Computed values

HSE06+D3 predicts that CClF3 in Cmc21 has a lowest optical phonon at the zone centre (negative if imaginary) of 19.93 cm⁻¹.
optB88-vdW gives trigonal Cu$_2$HfP$_2$ in P$\bar{3}$m1 (2 GPa) a volume of 15 Å³/atom.
PET-OMAD-S (machine-learned potential) gives Pt6SiGe3 in C2/m a lowest optical phonon at the zone centre (negative if imaginary) of 51.32 cm⁻¹.
rVV10 predicts that rhombohedral H$_4$GeNCl$_3$ in R3 (remark: doubtful: it relaxed to a cell whose proportions differ from the given one's by over 8%) has a lowest optical phonon at the zone centre (negative if imaginary) of 63.16 cm⁻¹.
HSE gives LT-zirconium molybdate (ε = +2% along [001], all other strain components zero) a calculated band gap of 4.7 eV.
HSE gives monoclinic Ti$_3$MoAl$_4$ in C2/m a volume of 16 Å³/atom.
AM05 predicts that hexagonal Ti$_4$ZnInN$_2$ in P$\bar{6}$m2 has a density of states within about 0.2 eV of the Fermi level of 0.480 states/eV per atom.
HSE predicts that cubic Mo$_6$CoCu in Pm$\bar{3}$ has a net magnetic moment of 0.4 μB/atom.